r2SCAN gives AlNb2V3 (10-10) (P63/mmc, hexagonal) (film 4.2 angstroms in thickness) a density of states within about 0.2 eV of the Fermi level of 1.198 states/eV per atom. PBEsol+SOC predicts that FeCo4Al3 (P4/mmm) has a density of states within about 0.2 eV of the Fermi level of 0.457 states/eV per atom, a largest spin moment on one atom of 2.765 μB and a largest orbital moment on one atom, in size of 0.049 μB. PBEsol predicts that ordered In0.75Al0.25Sb (100) (C2/m, monoclinic) (film 21.0 angstroms in thickness) has a density of states within about 0.2 eV of the Fermi level of 0.498 states/eV per atom. HSE06 predicts that the (100) surface of CuZn3Ga (Cmcm) (6.4 Å film) (remark: doubtful) has a density of states within about 0.2 eV of the Fermi level of 0.329 states/eV per atom.